Computed values

MnFe₄Ni (010) (space group Amm2), thickness t = 4.2 Å
functional: DFT (PBEsol)
remark: doubtful
density of electronic states g(E) within roughly 0.2 eV on either side of the Fermi level: 0.899 states/eV per atom
spin polarization ratio near the Fermi energy: -29.37 %
maximum atom-resolved spin moment: 3.732 Bohr magnetons